DFT results

## the 180° domain wall on (100) in polar orthorhombic (Pca21) ZrO2, with the tetragonal pattern kept and the polar layers in register, strained across the polar axis by 0% along a and -3% along b
r2SCAN+rVV10 results
remark: not checked against measurements
calculated energy gap (of a single domain, on the supercell's k-mesh): 4.33 eV
calculated energy gap (with the walls, on the supercell's k-mesh): 4.31 eV
VBM energy measured from the VBM of a single domain: 0.04 eV
conduction band minimum relative to that of a single domain: 0.03 eV

## SiH₂N(CH₃)₂* → N(CH₃)₂* + SiH₂* on the Si-terminated TiSi(210) surface (b < c < a)
r2SCAN+rVV10//rev-vdW-DF2 results
remark: not checked against measurements
ΔrE for separately adsorbed species: 0.51 eV

## clean (111) facet of Cu, reaction [C6H4N3]* + Ru(tmm)(CO)3 → [C6H4N3]Ru(tmm)(CO)2* + CO (Ru(tmm)(CO)3 = tricarbonyl(trimethylenemethane)ruthenium) at a full inhibitor layer of benzotriazole (bound by benzotriazole → C6H4N3* + ½ H2; 4.7 per nm²), 1.48 nm² surface unit cell, gas-phase pressure of 10 Pa
transition-state theory on rev-vdW-DF2//r2SCAN+rVV10 results
remark: not checked against measurements; from a constrained structure, not a true saddle; with estimated vibrations
log k (base 10, k in s⁻¹) for the surface reaction from the adsorbed state at 250 °C: -27.6

## α-AlF3(01-12) with one added AlF3 unit, reaction Al(acac)* + 2 F* → AlF2(acac)(g) at the added Al atom (originally bonded to 5 F), 1.92 nm² cell
r2SCAN+rVV10 results
remark: not checked against measurements; a state may be metastable
desorption energy of the volatile etch product: 3.11 eV

## bare Mo(110) versus amorphous HfO2 with 6.7 OH per nm², initial uptake of MoO2Cl2 after the inhibitor (dimethylamino)trimethylsilane (100 Pa; a full layer wherever it stays), precursor at 10 Pa
transition-state theory on r2SCAN+rVV10 (no better than guessing on published processes) results
remark: this method missed its lab check on sticking probabilities; first steps on ideal surfaces, not a film's selectivity; one patch of a glass that a learned potential made; this approach missed its lab check on selectivity; uptake on Mo(110) may be too high
log10 of the Mo(110)/HfO₂ uptake rate ratio at 250 °C: 2.0

## SiI adsorbed on the Ni/Si-terminated NiSi(111) surface
rev-vdW-DF2 results
remark: this method missed its lab check
reaction energy to form it from the gases SiH₄, HI and H₂: -2.00 eV

## dipolar dissociation (DD) channel e⁻ + RhO₂ → O⁻ + [RhO]⁺ + e⁻ (gas phase)
CCSD(T)//ωB97X-D3(BJ) results
remark: not checked against measurements; some of this molecule's thresholds have a large triples correction
minimum energy thermochemically required for the reaction at 0 K: 11.94 eV

## reaction Ru(CH2CHCHCH2)(CO)3(g) + 11 O3(g) → Ru(s) + 4 CO2(g) + 3 CO(g) + 11 O2(g) + 3 H2O(g)
ωB97M-V with measured sublimation enthalpies results
remark: this method missed its lab check
enthalpy of reaction at 298 K: -44.00 eV

## tetragonal perovskite barium titanate, In replacing Ti, μi = μi(pure element) for every species
r2SCAN with HSE06 band edges results
remark: the perfect host is probably unstable at 0 K; not checked against measurements
ΔHf (EF = E_VBM + Eg/2): 5.57 eV
stable charge state q at midgap EF: -1 e

## (Lu, Nb) co-doped monoclinic HfO₂ (P21/c) with 12.5% Lu and 12.5% Nb on the cation sites, fully relaxed Hf₂₄Lu₄Nb₄O₆₄ supercell, one special quasi-random structure
r2SCAN+rVV10 results
remark: not checked against measurements
average high-frequency dielectric constant ε∞: 4.77

## low-density amorphous InGaZnO₄ (5.24 g/cm³), O atom (bonded to 3 In and 1 Ga; 3.91 Å from the defect) at an O vacancy (charge 0; the missing O was bonded to 2 In and 1 Zn; nearest metals In at 1.8 Å, Zn at 2.1 Å, In at 2.5 Å, Ga at 3.1 Å and Ga at 3.6 Å)
LAK on r2SCAN geometries results
remark: such values missed their lab check; a learned potential made the glass; the sign means little, as η is near 1
¹⁷O quadrupole coupling constant (C_Q): -2.08 MHz

## bare monoclinic HfO2(001), ordered monolayer of the carboxylic acid C19H38O2 (R-COOH → RCOO* + H*, R = octadecyl, H* on a surface anion), 2.53 molecules per nm², 2 per cell
BEEF-vdW on rev-vdW-DF2 geometries results
remark: not checked against measurements; includes a rearrangement of the surface
SAM formation energy per molecule vs the unfunctionalized surface and gas-phase precursor (negative if exothermic): -3.16 eV

## gas-phase reaction AlMe3(CO) → AlMe3 + CO
CCSD(T)//PBE0-D3(BJ) results
bond-breaking enthalpy at 298 K: 26.6 kJ mol⁻¹

## pristine rutile SnO₂(110), reaction Sn(OCH3)3* + CH3OH(g) → Sn(OCH3)4* + H* (on O) at a top Sn atom (originally bonded to 5 O), in-plane supercell area: 1.29 nm2
rev-vdW-DF2//r2SCAN+rVV10 results
remark: not checked against measurements; a state may be metastable; sensitive to the slab's thickness
reaction energy of ligand uptake: -0.59 eV

## a Ga dangling bond (backed by three N) near the interface of SiO2 on the polar faces of Al0.25Ga0.75N, 0.6 Å into the Al0.25Ga0.75N from interface 1, the metal face, (0001), of Al0.25Ga0.75N against SiO2, total charge 0, reaction: Ga• + H2O → Ga-OH + H
LC-ωPBE results
remark: one path at one site in one model; the released atom ends up bonded, not free; an end point may not be fully relaxed; may include a change elsewhere in the stack; more than one step, with one saddle converged; no saddle lies above both ends; not checked against measurements
energy of the transition state with respect to the neutral dangling bond plus free H₂O: 0.46 eV

## Si:In (Fd-3m, [In] = 2.3×10²⁰ cm⁻³, 0.463% of Si sites), non-SOC calculation, ordered array of neutral impurities, host at its undoped r2SCAN lattice constants
r2SCAN meta-GGA results
remark: not checked against measurements
change in VBM energy due to doping, with the host atom cores as reference: 0.083 eV
valence-band-edge spectral weight after doping: 85 %
indium character of the valence band edge: 4.8 %
doping-induced conduction band edge shift (aligned at the host cores): 0.016 eV
retained spectral weight at the conduction band minimum (CBM): 99 %
In share of the CB edge: 0.5 %